DFT results

| crystal | space group | system | theory | remark | result |
|---|---|---|---|---|---|
| Ba2ZrTiO6 | Fm-3m | +3% uniaxial strain along [001] | DFT (LDA) | - | E_strained − E_unstrained 9.670 meV atom⁻¹; σ (uniaxial, tension positive) 7.782 GPa |
| NaTaSO2 | P4/mmm | - | DFT-r2SCAN | doubtful; without LO-TO splitting | ω_max(Γ) 500 cm^-1 |
| In2CuSn3 | P63/mmc | on the lattice of Au2CuSn3 | DFT-r2SCAN | doubtful | average DOS within approximately ±0.4 eV of the Fermi level 0.401 states/eV per atom |
| hafnium zirconium oxide HfZr3O8 | I4/mmm | - | DFT (LDA) | doubtful: it includes the strain energy of another functional's geometry | formation energy per atom -3.94 eV/atom |
| anhydrous sodium sulfate-V | - | - | DFT-PBEsol | doubtful | hole conductivity effective mass (directional harmonic mean) 4.359 m_0 |
| scandium tantalum vanadium oxide Sc2TaVO8 | I-4 | under biaxial strain of -3% in the (001) plane | r2SCAN+D3(BJ) | doubtful | hole conductivity effective mass (directional harmonic mean) 2.174 m_0 |
| germanium monoselenide (GeSe) | P6_3/mmc | - | SCAN | doubtful: it includes the strain energy of another functional's geometry | E − E_rocksalt 81.38 meV atom⁻¹ |
| Lu2Ge2O5 | P-3m1 | - | r2SCAN+rVV10 | - | mean atomic volume 13.9 A^3/atom |